DFT results

We ran PBEsol on SnC [No. 58] and found that its formation enthalpy is 0.80 eV atom⁻¹. We ran r2SCAN on a (112̄0) slab of ordered Mg₀.₅Cd₀.₂₅Zn₀.₂₅O [No. 156] (film 6.6 angstroms in thickness) and found that its calculated band gap is 2.19 eV.